Calculations on BaNb2O6Sr [P4/mmm] with GGA-PBE yield a formation energy of -2.9 eV per atom.
Calculations on TmMnSi3 [Cmmm] with GGA-PBE yield a volume of 17 Å³ per atom.
With GGA-PBEsol, we obtain for CoNiRuTa [F-43m] a formation energy of 0.0 eV per atom.
With RPBE, we obtain for Fe2KS6 [Fd-3m] (remark: not the ground state) a density of states within about 0.4 eV of the Fermi level of 0.783 states/eV per atom, a spin polarisation near the Fermi level of -31.93 % and a largest spin moment on one atom of 1.792 μB.
Calculations on BaCPd2Te [P4mm] (-3% equibiaxial strain in (001)) with GGA-PBEsol yield a volume of 20 Å³ per atom.
Calculations on NaH6TeO6F [R3] (-0.8% uniaxial strain along [0001]) with PET-OMAD-S (machine-learned potential) yield a volume of 9 Å³ per atom.
With GGA-PBE, we obtain for GeO8Si2Sn [P1] (+1% (001) biaxial strain, out-of-plane dimension fixed) (remark: doubtful) a hole mass (harmonic mean over directions) of 2.886 m_e.
With vdW-DF-C09, we obtain for HfPtS4 [P2/m] (+2% equibiaxial strain in (100)) (remark: without LO-TO splitting) a highest zone-center phonon of 343 cm⁻¹.